First-principles data

r2SCAN+rVV10 predicts that a C atom (in a molecule with no bond to the surface; bonded to 2 H, N and C) of intact adsorbed (3-aminopropyl)triethoxysilane on α-cristobalite SiO2(101) with 4.9 single silanols per nm² (coverage 0.61 per nm²) has a min. C-H bond distance of 1.09 angstrom, a largest bonded C–H distance of 1.10 angstrom, a C-N bond distance of 1.47 angstrom, an interatomic distance between bonded C atoms of 1.52 angstrom and a height above the topmost non-hydrogen atom of the adsorbate-free surface of 2.8 angstrom. r2SCAN+rVV10 gives a C atom (bonded to 2 H, C and Al, and to Ru of the surface; one of 2 alike) of intact adsorbed AlEt3 on clean Ru(0001) (0.99 nm⁻² coverage) (remark: partly dissociated, with a bond stretched by over 18%) a min. C-H bond distance of 1.10 angstrom, a largest bonded C–H distance of 1.11 angstrom, an interatomic distance between bonded C atoms of 1.52 angstrom, a C-Al bond distance of 2.34 angstrom, a length of the C-Ru bond to the substrate of 2.24 angstrom and a height above the topmost non-hydrogen atom of the adsorbate-free surface of 2.3 angstrom.